LAK on r²SCAN geometries predicts that an O atom (bonded to 1 In, 1 Ga and 2 Zn at 1.89 to 2.29 Å) in InGaZnO4 (amorphous, low density, 4.75 g/cm³) (defect-free, melt-quenched sample 7) (remark: such values missed their lab check; a learned potential made the glass; the sign means little, as η is near 1) has a quadrupole coupling C_Q of ¹⁷O of 1.57 MHz. LAK on r²SCAN geometries gives an O atom (bonded to 1 Ga and 3 Zn; 2.75 Å from the defect) at interstitial H (charge -1; as a hydroxyl; nearest metals Ga at 2.4 Å, Zn at 2.5 Å, Zn at 2.6 Å, Zn at 2.7 Å and Ga at 2.9 Å) in amorphous In-Ga-Zn oxide (In:Ga:Zn = 1:3:6) (remark: such values missed their lab check; a learned potential made the glass; metals trap two of the electrons, and in HSE06 such forms are almost never as stable as charge +1; includes a lasting rearrangement of the glass) a quadrupole coupling C_Q of ¹⁷O of -3.05 MHz. r2SCAN gives an O atom (bonded to 3 In and 1 Zn at 2.09 to 2.19 Å) in amorphous indium gallium zinc oxide with an atomic ratio of In:Ga:Zn = 2:2:1 (defect-free, melt-quenched sample 6) (remark: such values missed their lab check; a learned potential made the glass) a quadrupole coupling C_Q of ¹⁷O of 2.28 MHz and a field-gradient asymmetry η of 0.48. r2SCAN predicts that an O atom (bonded to 3 Ga; 3.04 Å from the defect) at an O vacancy (charge 0; the missing O was bonded to 3 Ga; nearest metals Ga at 1.4 Å, Ga at 1.5 Å, Ga at 2.1 Å, Ga at 3.2 Å and Ga at 3.3 Å) in amorphous gallium zinc oxide with an atomic Ga:Zn ratio of 5:1 (remark: such values missed their lab check; a learned potential made the glass) has a quadrupole coupling C_Q of ¹⁷O of 5.75 MHz and a field-gradient asymmetry η of 0.76.